{"compound": "PdCu2Al3", "space_group": "P4/mmm, No. 123", "system": "-0.8% biaxial strain parallel to (001)", "method": "hybrid DFT (HSE06)", "calculated VBM–CBM gap [eV]": 0.00}